Calculated properties

Task: estimate the hybrid DFT (HSE06) result for the zinc interstitial (Znᵢ) in monoclinic gallia (remark: a further charge may be stable; a lower state may be missing; this method missed its lab check).
Answer: max. stable charge state q 2 e and lower end of the stable charge-state range 0.00 e

Q: What does hybrid DFT (HSE06) give for the lithium interstitial (Liᵢ) in rutile stannic oxide (remark: a lower state may be missing; this method missed its lab check)?
A: The max. stable charge state q is 1 e and the lower end of the stable charge-state range is 0.00 e.

Q: What does hybrid DFT (HSE06) give for interstitial Li in BN (F-43m) (remark: a lower state may be missing; this method missed its lab check)?
A: The max. stable charge state q is 1 e and the lower end of the stable charge-state range is 0.00 e.

Q: What does r²SCAN with HSE06 band edges give for a substitutional silicon impurity at the gallium site (SiGa) in CuAu-ordered GaAlAs₂ (atomically ordered alloy) (remark: this method missed its lab check)?
A: The max. stable charge state q is 1 e and the lower end of the stable charge-state range is 0.00 e.

Task: estimate the r²SCAN with HSE06 band edges result for Bi on Hf's site in monoclinic HfO2 (P21/c) (remark: this method missed its lab check).
Answer: max. stable charge state q 1 e and lower end of the stable charge-state range -1 e

Task: estimate the r²SCAN with HSE06 band edges result for interstitial Mg in diamond cubic Si (Fd-3m) (remark: a lower state may be missing; a further charge may be stable).
Answer: max. stable charge state q 2 e and lower end of the stable charge-state range 0.00 e

Q: What does r²SCAN with HSE06 band edges give for a substitutional silver impurity at the zirconium site (AgZr) in polar orthorhombic zirconium oxide?
A: The max. stable charge state q is 1 e and the lower end of the stable charge-state range is -3 e.

Q: What does DD-RSH-CAM give for a substitutional hydrogen impurity at the fluorine site (HF) in rutile magnesium fluoride?
A: The max. stable charge state q is 2 e and the lower end of the stable charge-state range is 0.00 e.

Q: What does r²SCAN with HSE06 band edges give for a substitutional magnesium impurity at the titanium site (MgTi) in tetragonal barium titanium oxide (P4mm) (remark: the perfect host is probably unstable at 0 K)?
A: The max. stable charge state q is 0.00 e and the lower end of the stable charge-state range is -2 e.

Q: What does hybrid DFT (HSE06) give for a substitutional molybdenum impurity at the tantalum site (MoTa) in anosovite-type tantalum(V) nitride (8f position, CN = 6 (N), average neighbour distance 2.09 Å)?
A: The max. stable charge state q is 1 e and the lower end of the stable charge-state range is -1 e.

Q: What does r²SCAN with HSE06 band edges give for the hydrogen interstitial (Hᵢ) in cubic lanthanum(III) oxide (remark: a lower state may be missing; a charge may not be stable; a further charge may be stable)?
A: The max. stable charge state q is 1 e and the lower end of the stable charge-state range is -1 e.

Task: estimate the DD-RSH-CAM result for a substitutional phosphorus impurity at the oxygen site (PO) in ferroelectric LN (R3c) (remark: a further charge may be stable; this method missed its lab check).
Answer: max. stable charge state q 5 e and lower end of the stable charge-state range -1 e

Q: What does DD-RSH-CAM give for a substitutional erbium impurity at the zinc site (ErZn) in ZnO (zinc(II) oxide) (remark: a further charge may be stable; this method missed its lab check)?
A: The max. stable charge state q is 1 e and the lower end of the stable charge-state range is 0.00 e.

Q: What does r²SCAN+rVV10 with HSE06 band edges give for the fluorine interstitial (Fᵢ) in ZnTe (zinc telluride) (remark: a lower state may be missing)?
A: The max. stable charge state q is 1 e and the lower end of the stable charge-state range is -1 e.

Q: What does r²SCAN with HSE06 band edges give for a substitutional zirconium impurity at the lithium site (ZrLi) in ferroelectric lithium tantalate (remark: a further charge may be stable)?
A: The max. stable charge state q is 3 e and the lower end of the stable charge-state range is 0.00 e.

Task: estimate the DD-RSH-CAM result for a substitutional selenium impurity at the oxygen site (SeO) in c-indium sesquioxide (remark: a further charge may be stable; the carriers may be the host's own; a charge may not be stable).
Answer: max. stable charge state q 6 e